First-principles data

Q: What does CAM-B3LYP give for Y2Ag2TeSSe2 [Cm] (remark: doubtful: it includes the strain energy of another functional's geometry)?
A: The energy of mixing ΔE$_{mix}$ (reference states: YAgSSe and YAgTeSe, both in space group Cmm2) is 6.396 meV per atom.

Q: What does r²SCAN give for monoclinic In3 S2 Se2 [C2/m] ((001) biaxial strain, ε = -3%)?
A: The distance from In to its farthest first-shell neighbor is 2.833 Å and the ε$_{zz}$ (z normal to the (001) plane) is 2.276 %.

Task: estimate the mBEEF result for NaAl2S3I [Cm] (-1.5% biaxial strain in the (001) plane) (remark: doubtful: the cell may not be fully relaxed).
Answer: elastic strain energy 3.112 meV per atom and mean in-plane stress (negative in compression) -0.939 GPa

Task: estimate the GGA-PBEsol result for tetragonal Bi2 K1 Mg4 Sb1 [P4/mmm] (uniaxial strain ε = +0.8% along [001]) (remark: without LO-TO splitting).
Answer: highest Γ-point phonon frequency 263 1/cm